Computed values

When RuO<sub>3</sub> on Ru(0001) with 7.9 preadsorbed CO per nm² (periodic surface cell of 1.02 square nanometres) is calculated with rev-vdW-DF2, the nearest-neighbor distance from adsorbate Ru to surface Ru is 2.59 Å, the shortest adsorbate-to-substrate O–Ru bond distance is 2.00 Å and the Ru–O bond length in the adsorbate is 1.81 Å.